Simulation summary

According to HSE12+SOC, rhombohedral Sr2LaAl9 in R-3m, no. 166 (at the lattice parameters of Ca2LaAl9) has a N(E) within ~0.4 eV of EF of 0.345 states/eV per atom.

According to r2SCAN meta-GGA, tetragonal HfCu2 in I4/mmm, no. 139 has a ΔEf of -0.12 eV per atom.

At the DFT (PBEsol) level, In3GaAs2Sb2 in Cm shows a bulk modulus of 51 GPa.

According to r2SCAN meta-GGA, orthorhombic MnFe2 in Cmcm, no. 63 has a lowest q = 0 optical phonon frequency ν_opt (minus sign if imaginary) of 167.0 1/cm.

According to r²SCAN+D3(BJ), GeF4 in I-43m (at 6 GPa) has a unit-cell edge length a of 4.954 Å, a mass density of 4.061 g/cm³, an avg. NN distance rNN of 1.686 Å and an average distance from the Ge site to its 4 nearest neighbors of 1.686 Å. Experimentally, GeF4 (phase not stated) at ambient pressure has a density of 3.148 g/cm³ (78 K).

According to N12, hexagonal ScInS2 in P63/mmc, no. 194 has a hole effective mass mh* harmonically averaged over directions of 0.303 m_e, an isotropic shear modulus μ (Hill approximation) of 30.48 GPa, an isotropic Young's modulus in the Voigt–Reuss–Hill (VRH) scheme of 76.32 GPa, a C11 of 93.61 GPa and a C12 of 26.57 GPa.

According to HISS+SOC, orthorhombic LaYZnGa in Imm2, no. 44 has a volume per atom of 25.0 A^3/atom.

According to revPBE0, orthorhombic gallium(II) oxide in Imm2, no. 44 (uniaxial [010] strain of +0.5%) has a calculated minimum vertical band gap of 3.577 eV.

According to optPBE-vdW, orthorhombic ZrVW2N2 in Amm2, no. 38 has a volume per atom of 13.0 A^3/atom.

According to HSE06 hybrid DFT, monoclinic Ba2LaHfO6 in C2/m, no. 12 has a ΔEf of -2.96 eV per atom.

At the HSE06+D3(BJ) level, trigonal Pt3SeS3Te2 in P3m1, no. 156 ((0001) plane strained biaxially by +2.4%, remaining dimensions unchanged) shows a N(E) within ~0.2 eV of EF of 0.297 states/eV per atom, an E(ε) − E(0) of 19.27 meV atom⁻¹ and a direction-averaged in-plane stress σip (positive for tension) of 6.446 GPa.

At the BLYP level, trigonal Pt2Zn2Ga in P-3m1, no. 164 (remark: doubtful: it relaxed to a cell whose proportions differ from the given one's by over 8%) shows a volume per atom of 17.9 A^3/atom.